Calculated properties

HSE run on half-Heusler MgLiSb finished: calculated energy band gap = 1.66 eV
HSE run on YOI [C2/m] finished: calculated energy band gap = 4.08 eV
HSE run on BiCs3F6 [Fm-3m, No. 225] finished: calculated energy band gap = 5.79 eV
HSE run on LuAgCs2Br6 [Fm-3m, No. 225] finished: calculated energy band gap = 4.38 eV
HSE run on alpha-hafnium nitride chloride finished: calculated energy band gap = 3.28 eV [experiment: HfNCl (β, R-3m): band gap 3.5 eV (indirect, approximate)]
HSE run on K4ZnAs2 [R-3m] finished: calculated energy band gap = 1.43 eV
HSE run on AlAgCs2F6 [Fm-3m, No. 225] finished: calculated energy band gap = 5.70 eV
HSE run on HgTl2SiSe4 [I-42m, No. 121] finished: calculated energy band gap = 1.32 eV
HSE run on CdAgNaSe2 [P3m1, No. 156] finished: calculated energy band gap = 0.74 eV
HSE run on cubic zinc(II) selenide finished: calculated energy band gap = 2.48 eV [experiment: band gap 2.7 eV (p-type)]
HSE run on sodium metasilicate (Na2SiO3) [Cmc2_1, No. 36] finished: calculated energy band gap = 5.69 eV
r²SCAN run on D019 Rh3Mo [P6_3/mmc, No. 194] finished: calculated energy band gap = 0.00 eV